PBEsol ΔSCF on r2SCAN+rVV10 geometries predicts that a surface Ru atom (bonded to H and 9 Ru; 1.2 Å below the adsorbate-free surface's top heavy atom; one of 2 alike) beside reacted SiH3Cl (split into ClHSi (on O and Ru) and 2 × H (on Ru)) on (0001) face of ruthenium with 25% of its hcp hollows filled by oxygen in a 2×2 superstructure (0.99 nm⁻² coverage) (remark: its lab check passed, but had no case like this; other products may be lower) has a core-level Ru 3d5/2 binding energy (from the Fermi level, calibrated to one measured line) of 279.57 eV and a core-level Ru 3d5/2 binding-energy shift (relative to the substrate's own line) of -0.42 eV.

r2SCAN ΔSCF on r2SCAN+rVV10 geometries gives a surface Ru atom (bonded to 6 Al and 4 Ru, and to Ti of the adsorbate; level with the adsorbate-free surface's top heavy atom) beside reacted TiBr4 (split into Br3Ti (on Al and Ru) and Br (on Ru)) on bare RuAl(110) surface (1.00 nm⁻² coverage) (remark: its lab check passed, but had no case like this; its calibration, in a metal, may not carry over; other products may be lower) a core-level Ru 3d5/2 binding energy (from the Fermi level, calibrated to one measured line) of 279.16 eV.